First-principles data

formula & system & theory & remark & result \\
\hline
amorphous In-Ga-Zn oxide (In:Ga:Zn = 4:1:1) & Ga atom (bonded to 5 O; 3.42 Å from the defect) at an O vacancy (charge +2; the missing O was bonded to 2 In and 2 Ga; nearest metals Ga at 2.2 Å, In at 2.3 Å, In at 2.5 Å, Ga at 2.8 Å and Zn at 3.3 Å) & r2SCAN meta-GGA & such values missed their lab check; a learned potential made the glass; includes a lasting rearrangement of the glass; the sign means little, as η is near 1 & quadrupole coupling C_Q of ⁷¹Ga 17.0 MHz; field-gradient asymmetry η 0.90 \\
amorphous InGaZnO₄ & Ga atom (bonded to 4 O; 3.33 Å from the defect) at interstitial H (charge -1; as H on metal; nearest metals In at 1.9 Å, In at 2.0 Å, Zn at 3.3 Å, Zn at 3.3 Å and Ga at 3.3 Å) & LAK on r2SCAN geometries & such values missed their lab check; a learned potential made the glass; usually not the lowest form at this charge & quadrupole coupling C_Q of ⁷¹Ga 21.4 MHz \\
amorphous Ga₂O₃ & Ga atom (bonded to 5 O; 2.67 Å from the defect) at interstitial H (charge -1; as a hydroxyl; nearest metals Ga at 2.5 Å, Ga at 2.6 Å, Ga at 2.6 Å, Ga at 2.7 Å and Ga at 3.0 Å) & r2SCAN meta-GGA & such values missed their lab check; a learned potential made the glass; metals trap two of the electrons, and in HSE06 such forms are almost never as stable as charge +1 & quadrupole coupling C_Q of ⁷¹Ga -15.4 MHz; field-gradient asymmetry η 0.75 \\
a-InGaZnO (In:Ga:Zn = 1:1:2) & Ga atom (with a share of the trapped electrons; neighbours O at 1.86, 1.92 and 1.95 Å; nearest metal Zn at 2.41 Å; 3.28 Å from the defect) at interstitial H (charge -1; as a hydroxyl; nearest metals Zn at 2.3 Å, Zn at 2.3 Å, Ga at 2.5 Å, Ga at 2.8 Å and In at 3.0 Å) & LAK on r2SCAN geometries & such values missed their lab check; a learned potential made the glass; metals trap two of the electrons, and in HSE06 such forms are almost never as stable as charge +1 & quadrupole coupling C_Q of ⁷¹Ga -23.5 MHz; field-gradient asymmetry η 0.37 \\
a-GaZnO (Ga:Zn = 1:1) & Ga atom (bonded to 5 O; 2.35 Å from the defect) at interstitial H (charge +1; as a hydroxyl; nearest metals Ga at 2.3 Å, Zn at 2.3 Å, Ga at 2.4 Å, Ga at 2.6 Å and Zn at 2.8 Å) & r2SCAN meta-GGA & such values missed their lab check; a learned potential made the glass & quadrupole coupling C_Q of ⁷¹Ga 11.5 MHz; field-gradient asymmetry η 0.42 \\
a-InGaZnO (In:Ga:Zn = 5:1:6) & Ga atom (bonded to 4 O; 3.57 Å from the defect) at an O vacancy holding one H (charge -1; as H on metal; the missing O was bonded to 2 In and 2 Zn; nearest metals Zn at 2.0 Å, Zn at 2.1 Å, In at 2.1 Å, In at 2.3 Å and In at 3.7 Å) & LAK on r2SCAN geometries & such values missed their lab check; a learned potential made the glass; metals trap two of the electrons, and in HSE06 such forms are almost never as stable as charge +1; includes a lasting rearrangement of the glass & quadrupole coupling C_Q of ⁷¹Ga 28.4 MHz \\
amorphous In-Ga-Zn oxide (In:Ga:Zn = 2:1:2) & Ga atom (bonded to 5 O; 2.40 Å from the defect) at an O vacancy holding two H (charge +2; as one H on metal and a hydroxyl; the missing O was bonded to 2 In, 1 Ga and 1 Zn; nearest metals Zn at 1.9 Å, In at 2.2 Å, Ga at 2.4 Å, In at 2.6 Å and Zn at 3.2 Å) & r2SCAN meta-GGA & such values missed their lab check; a learned potential made the glass; the sign means little, as η is near 1 & quadrupole coupling C_Q of ⁷¹Ga 22.3 MHz; field-gradient asymmetry η 0.98 \\
a-InGaZnO (In:Ga:Zn = 1:4:1) & Ga atom (bonded to 5 O; to 4 O without the defect; 2.47 Å from the defect) at interstitial H (charge -1; as a hydroxyl; nearest metals Ga at 2.4 Å, Ga at 2.5 Å, In at 2.6 Å, Ga at 2.7 Å and In at 2.9 Å) & HSE06 on r2SCAN geometries & such values missed their lab check; a learned potential made the glass; metals trap two of the electrons, and in HSE06 such forms are almost never as stable as charge +1; includes a lasting rearrangement of the glass & quadrupole coupling C_Q of ⁷¹Ga -27.2 MHz \\